{"compound": "SiHCl2* dissociation to SiCl2* + H* at the (321) surface of molybdenum", "method": "optB88-vdW//rev-vdW-DF2", "remark": "the same calculation in rev-vdW-DF2 missed its lab check; a reactant or product has no intact minimum; further bonds break past the saddle", "activation barrier relative to the adsorbed reactant [eV]": 0.12}
{"compound": "breakdown of CH2C(C)C(CH2)O already adsorbed on ruthenium (10-11) into CH2CO* and CH2CC*", "method": "r2SCAN+rVV10//rev-vdW-DF2", "remark": "the same calculation in rev-vdW-DF2 missed its lab check", "activation barrier relative to the adsorbed reactant [eV]": 0.72}